Calculated properties

electron-impact ion-pair formation from gas-phase NbOBr2 giving NbOBr⁺ and Br⁻
functional: PBE0-D3(BJ)//ωB97X-D3(BJ)
remark: not checked against measurements
thermochemical onset at 0 K: 8.71 eV

amorphous Al2O3/amorphous InGaZnO4 heterostructure, O atom (bonded to 2 Al at 1.76 to 1.84 Å and 1 Zn at 2.03 Å; 0.3 Å into the amorphous Al2O3 from the interface) in a stack
functional: HSE
remark: one small model of the interface
net charge on O from ground-state IAO population analysis: -0.98 e

6-cation-layer free-standing (10-10) slab of hexagonal wurtzite GaN (P63mc), clean slab
functional: r²SCAN on r²SCAN+rVV10 geometries
remark: not checked against measurements
surface formation energy (mean of both faces): 1.9 J/m^2
energy relative to bulk wurtzite (P63mc): 322.4 meV per cation
magnitude of the vacuum potential step across the slab: 0.00 eV

surface reaction CH3C_ads → CH3_ads + C_ads at the Si-terminated (110) surface of Mo3Si
functional: RPBE//rev-vdW-DF2
intrinsic activation energy of the surface step, from the adsorbed reactant: 1.93 eV

amorphous InGaZnO4, Ga atom (bonded to 5 O; 2.79 Å from the defect) at an O vacancy holding one H (charge +1; as H on metal; the missing O was bonded to 1 In, 1 Ga and 1 Zn; nearest metals Ga at 2.0 Å, In at 2.3 Å, Zn at 2.5 Å, Ga at 2.8 Å and Ga at 3.2 Å)
functional: r²SCAN
remark: not checked against measurements; a learned potential made the glass; without the cell's charged background, about 0.2 eV higher per unit of positive charge; with the core hole its sign may differ
initial-state contribution to the Ga 1s binding energy shift from the average over Ga atoms in the defect-free film: 0.25 eV
initial-state chemical shift of the Ga 1s XPS binding energy from the same atom's defect-free value: 0.14 eV

InGaZnO4 (R3m) with Zr on 11.1% of the Ga sites (1.4×10²¹ cm⁻³), crystal with Ga and Zn in separate layers, periodic array of neutral dopants, at the undoped r2SCAN lattice, no spin-orbit coupling
functional: r²SCAN
remark: the same calculation in HSE06 missed its lab check
calculated E_g(doped) − E_g(undoped), taken between host-like band edges: 0.114 eV

a free-standing (112) film of 8 cation layers cut from tetragonal (P42/nmc) Hf0.5Zr0.5O2, indexed on a 3.6 × 3.6 × 5.2 Å cell, Hf and Zr in alternate planes, with 1 × (3 O replaced by 2 N) on each face per 37 Å² cell
functional: r²SCAN+rVV10
remark: not checked against measurements; it may have no barrier to the lower form; only metastable; the k-mesh can miss a band edge
IE (higher-E_vac face): 5.53 eV
ionization energy (IE) on the side with the lower vacuum energy: 5.45 eV
E_vac − E_CBM at the surface with the higher vacuum level: 1.81 eV
electron affinity (EA) on the lower-vacuum-level side: 1.73 eV
calculated E_gap (counting any surface states): 3.7 eV

amorphous multicomponent oxide with In, Ga and Zn cations in a mole ratio of 10:1:1, O atom (bonded to 3 In and 1 Zn; 3.28 Å from the defect) at an O vacancy holding one H (charge +1; as H on metal; the missing O was bonded to 3 In; nearest metals In at 2.1 Å, In at 2.3 Å, In at 2.4 Å, In at 2.9 Å and Zn at 3.2 Å)
functional: r²SCAN
remark: such values missed their lab check; a learned potential made the glass
¹⁷O C_Q: 3.16 MHz
EFG asymmetry parameter η: 0.48